Simulation summary

We ran scalar-relativistic LDA on an isolated pair of neutral Be and Cr atoms (lowest electronic state found, relative to the separate atoms) (remark: not checked against measurements) and found that its potential energy of interaction with the atoms 1.3 Å apart is 5.272 eV, its potential energy of interaction with the atoms 1.4 Å apart is 3.589 eV, its potential energy of interaction with the atoms 1.5 Å apart is 2.268 eV, its potential energy of interaction with the atoms 1.6 Å apart is 1.345 eV, its potential energy of interaction with the atoms 1.8 Å apart is -0.067 eV and its potential energy of interaction with the atoms 2 Å apart is -0.886 eV.
We ran ωB97X-D3(BJ) on gaseous Ta(GeH3)Cl4⁻ (doublet, anion of: tetrachloro(germyl)tantalum) and found that its Ta–Ge separation is 2.613 Å, its minimum center–ligand bond length r(Ta–Cl) is 2.331 Å, its maximum Ta–Cl distance (central atom to ligand) is 2.403 Å, its smallest angle between two Ta–Cl bonds at the same Ta atom is 90 °, its ∠(Cl–Ta–Cl)_max is 178 ° and its smallest ∠(Cl–Ta–Ge) is 89 °.
When substitutional La_Hf defect at the (010) 180° domain wall of Pca2_1 Hf₀.₅Zr₀.₅O₂ (with the tetragonal pattern kept and the polar layers in register, cations ordered in planes that alternate along c, at -2% biaxial strain across the polar axis, charge -1, defect at (0, 0, 0) of the non-polar parent's cell, one defect per 53 Å² of wall, wall moving with oxygen staying in its cation tetrahedron) is calculated with r²SCAN on r²SCAN+rVV10 geometries (remark: not checked against measurements; the periodic cell distorts the wall's potential step; a lower state, in which the wall leaves or distant rows reverse, isn't counted; corrected for a drift in the clean cell's energy; uncorrected for its images' field, which can attract the wall), the domain-wall step barrier through the defect, easier direction is 0.163 eV and the domain-wall step barrier through the defect, harder direction is 0.192 eV.
We ran r²SCAN+rVV10//rev-vdW-DF2 on the dissociation of adsorbed RuH₂(PF₃)₄ into adsorbed RuH₂(PF₃)₃ and adsorbed PF₃ on the Ru/Si-terminated (110) surface of CsCl-type RuSi (remark: this method puts whole depositions too far uphill) and found that its reaction energy at infinite separation of the adsorbed species is -2.22 eV.
We ran scalar-relativistic ωB97M-V on an isolated Na⁰–Mn⁰ atom pair (lowest electronic state found, relative to the separate atoms) (remark: not checked against measurements) and found that its potential energy of interaction with the atoms 1 Å apart is 55.90 eV, its potential energy of interaction with the atoms 1.1 Å apart is 36.58 eV, its potential energy of interaction with the atoms 1.2 Å apart is 24.31 eV, its potential energy of interaction with the atoms 1.3 Å apart is 16.47 eV, its potential energy of interaction with the atoms 1.4 Å apart is 11.36 eV and its potential energy of interaction with the atoms 1.5 Å apart is 8.021 eV.
We ran transition-state theory on HSE06-D3(BJ)//r²SCAN+rVV10 on the reaction [C2H3O2]* + Ru(EtCp)(NC4H4) → EtCp* + [C2H3O2]Ru(NC4H4) (Ru(EtCp)(NC4H4) = (ethylcyclopentadienyl)(pyrrolyl)ruthenium) at a full inhibitor layer of acetic acid (bound by AcOH + NH2* → C2H3O2* + NH3; 4.3 per nm²), less one molecule per cell, on a-Si₃N₄ with 4.3 NH₂/nm² and 4.3 NH/nm² (1.16 nm² cell, gas at 10 Pa) (remark: not checked against measurements; from a constrained structure, not a true saddle; its edge-sharing tetrahedra may be unusually reactive; one patch of a glass that a learned potential made; the final products' energy is unknown; the slab has a lower form; with estimated vibrations) and found that its log10(net TOF / s⁻¹) at 150 °C, without competing reactions is -53.5, its log10(net TOF / s⁻¹) at 250 °C, without competing reactions is -43.6 and its log10(net TOF / s⁻¹) at 350 °C, without competing reactions is -36.9.
When an H atom (neighbours Ga at 1.67 Å (which has 4 O), In at 2.08 Å (5 O); nearest O at 2.50 and 2.55 Å) at an O vacancy holding one H (charge -1; as H on metal; the missing O was bonded to 1 In and 3 Ga; nearest metals Ga at 1.5 Å, Ga at 2.1 Å, Ga at 2.1 Å, In at 2.3 Å and In at 3.5 Å) in amorphous In-Ga oxide (In:Ga = 1:5) is calculated with LAK on r²SCAN geometries (remark: such values missed their lab check, which had only other elements; a learned potential made the glass; metals trap two of the electrons, and in HSE06 such forms are almost never as stable as charge +1), the ²H QCC (C_Q) is 0.077 MHz and the η (EFG) is 0.03.
We ran ωB97M-V//r²SCAN+rVV10 on the reaction Ru(tmm)(CO)3 → Ru(tmm)(CO)2* + CO (Ru(tmm)(CO)3 = tricarbonyl(trimethylenemethane)ruthenium) at a full inhibitor layer of acetic acid (bound by AcOH + OH* → C2H3O2* + H2O; 3.9 per nm²) on amorphous Ta₂O₅ surface bearing 4.7 OH groups per nm² (1.27 nm² cell) (remark: not checked against measurements; an unconfirmed saddle; one patch of a glass that a learned potential made; the reference layer relaxed to a lower form; the slab has a lower form) and found that its ΔE_TS (vs. separated reactants) is 0.60 eV, its reaction barrier from the adsorbed state is 1.53 eV and its TS energy on the inhibited surface relative to that on the uninhibited surface, each at its best site is -0.04 eV.
We ran PBEsol on r²SCAN+rVV10 geometries on rutile TiO₂ with 2 Ti replaced by Y and 1 oxygen vacancy in a supercell of 8 formula units (lowest arrangement found, (110) film at 0% biaxial strain, space group Imm2, the ideal rutile cell's axes a ≤ b) (remark: this method missed its lab check; for one orientation of the dopants) and found that its ε_∞ along a is 5.34, its electronic dielectric constant ε_∞ along b is 5.34 and its optical dielectric constant along the c axis is 5.91.
When the intermediate in the aqueous cleavage of the Ge-Sn bond of GeH3-SnH3 (a cluster model of GeSn) by OH⁻ (3 further explicit waters, etchant at 1 mol/L, direct path with no adduct; at this point: with the bond broken and a new group on the center) is calculated with B3LYP-D4/C-PCM, the Ge(central)–Sn(leaving) bond length is 4.458 Å, the germanium–oxygen distance in the new bond is 1.824 Å and the entering group–reaction centre–leaving group bond angle is 82 °.
We ran binary-encounter-Bethe (BEB) theory on Hartree-Fock orbitals with an ωB97M-V threshold on gaseous POF3 (name: phosphoryl fluoride) (remark: not checked against measurements) and found that its total electron impact ionisation cross-section at 200 eV is 5.65 Å², its total electron impact ionisation cross-section at 500 eV is 3.76 Å² and its total electron impact ionisation cross-section at 1000 eV is 2.41 Å².
When Cu in place of one Ir atom 1.8 Å below the Ir(100) surface is calculated with RPBE on rescaled rev-vdW-DF2 geometries (remark: the same calculation in rev-vdW-DF2 missed its lab check on pure metals; the real surface reconstructs, unlike this one), the substitution energy E_sub (Cu on the Ir site, elemental solid reference states) is 0.53 eV and the segregation energy ΔE_seg referenced to a like site 3.8 Å beneath the surface (negative values favour this site) is 0.07 eV.